When a neutral vacant Cl site in Cl1 I2 Li3 (No. 44) (30-atom cell) is calculated with DFT (r2SCAN), the total spin moment per cell is 1 Bohr magnetons and the max. atomic spin moment m_s is 0.072 Bohr magnetons. We ran DFT (r2SCAN) on Cs2 Ge1 Se4 Sn1 Sr1 (No. 8) and found that its effective mass of electrons is 0.43 mₑ. We ran DFT (PBEsol) on a neutral Cu interstitial in Rb2CdNiF6 (Fm-3m) (30-atom cell) (remark: not the ground state) and found that its total spin moment per cell is 5 Bohr magnetons and its max. atomic spin moment m_s is 1.558 Bohr magnetons. We ran DFT (PBEsol) on a Sn-on-Ga substitution in Ba1 Ga2 Pd2 Sr1 (No. 164) (1 in 8) and found that its electronic DOS in a window of about ±0.4 eV centered on the Fermi energy is 0.712 states/eV per atom. We ran MGGAC on Cr1 Mn1 Nb2 (No. 225) and found that its electronic DOS in a window of about ±0.2 eV centered on the Fermi energy is 0.843 states/eV per atom and its average band velocity magnitude at E_F is 4.028 10⁵ m/s. When a Ge-on-P substitution in Al1 As1 Ga1 P1 (No. 156) (1 in 9) is calculated with DFT (r2SCAN), the ΔE_sub is 2.20 eV. We ran DFT (PBEsol) on a neutral S vacancy (site 2 of 4) in MgZn3S2Se2 (P3m1) (64-atom cell, from the pure elements) and found that its formation energy is 3.68 eV. We ran DFT (PBEsol) on a Si-on-Ga substitution (site 2 of 3) in Ag2 Ga5 Mg1 (No. 55) (1 in 20) and found that its a-axis lattice constant is 5.500 Å, its unit-cell edge length b is 12.89 Å, its c-axis length is 3.920 Å, its ⟨d⟩ from the doped site to its 12 NNs is 2.888 Å and its relative change in mean atomic volume is -0.426 %. We ran DFT (r2SCAN) on a Lu-on-Pt substitution in fluorite-type platinum dialuminide (No. 225) (1 in 16) and found that its ΔE_sub is 3.38 eV. We ran r²SCAN+D3(BJ) on a neutral vacant Pt site in Pt2 Se10 Ta2 Zr1 (No. 164) (45-atom cell) and found that its electronic DOS in a window of about ±0.4 eV centered on the Fermi energy is 0.334 states/eV per atom. When a neutral vacant Hf site in Hf1 Mg1 Rh4 Zn2 (No. 123) (32-atom cell) is calculated with vdW-DF3-opt1, the electronic DOS in a window of about ±0.4 eV centered on the Fermi energy is 0.584 states/eV per atom. When a Pd-on-Rh substitution in Co1 Rh1 Ru1 (No. 156) (1 in 9) is calculated with DFT (r2SCAN) (remark: doubtful), the total spin moment per cell is 19.37 Bohr magnetons.